DFT results

compound; space group; theory; result
monoclinic Zn₄Mn₅Te₃O₁₈; C2/c, monoclinic; r2SCAN+U shifted to the HSE06 gap; "long-wavelength refractive index 1.97; high-frequency relative permittivity 3.86; refractive index at a wavelength of 589 nm 2.04; long-wavelength birefringence 0.031; Δn at 589 nm 0.046; photon energy at which the direct absorption coefficient reaches 1 μm⁻¹ 2.67 eV"
triclinic BaCuHg₂F₈; P-1, triclinic; r2SCAN shifted to the HSE06 gap; "long-wavelength refractive index 1.64; high-frequency relative permittivity 2.70; refractive index at a wavelength of 589 nm 1.67; long-wavelength birefringence 0.040; Δn at 589 nm 0.047; Abbe number V_d 39"
CdNi2TeO6; R3; r2SCAN+U shifted to the HSE06 gap; "long-wavelength refractive index 2.04; high-frequency relative permittivity 4.16; refractive index at a wavelength of 589 nm 2.10; long-wavelength birefringence 0.021; Δn at 589 nm 0.022; Abbe number V_d 24"
orthorhombic NaAgNpSe₃; Cmcm, orthorhombic; r2SCAN+rVV10 shifted to the HSE06 gap; "long-wavelength refractive index 2.67; high-frequency relative permittivity 7.13; refractive index at a wavelength of 589 nm 3.27; long-wavelength birefringence 0.235; Δn at 589 nm 0.589; photon energy at which the direct absorption coefficient reaches 1 μm⁻¹ 1.97 eV"
orthorhombic YMnAlO₅; Pbam, orthorhombic; r2SCAN+U shifted to the HSE06 gap; "long-wavelength refractive index 2.11; high-frequency relative permittivity 4.46; refractive index at a wavelength of 589 nm 2.18; long-wavelength birefringence 0.108; Δn at 589 nm 0.132; Abbe number V_d 21"
monoclinic Sr₂BiAuO₆; C2/m, monoclinic; r2SCAN shifted to the HSE06 gap; "long-wavelength refractive index 2.16; high-frequency relative permittivity 4.66; refractive index at a wavelength of 589 nm 2.25; long-wavelength birefringence 0.244; Δn at 589 nm 0.287; Abbe number V_d 15"
C6H8O6U; P-1; r2SCAN+rVV10 shifted to the HSE06 gap; "long-wavelength refractive index 1.68; high-frequency relative permittivity 2.81; refractive index at a wavelength of 589 nm 1.70; long-wavelength birefringence 0.092; Δn at 589 nm 0.099; Abbe number V_d 41"
monoclinic C₁₀H₁₀Br₂Cl₄N₂O₂U; C2/m, monoclinic; r2SCAN+rVV10 shifted to the HSE06 gap; "long-wavelength refractive index 1.76; high-frequency relative permittivity 3.10; refractive index at a wavelength of 589 nm 1.80; long-wavelength birefringence 0.291; Δn at 589 nm 0.309; Abbe number V_d 29"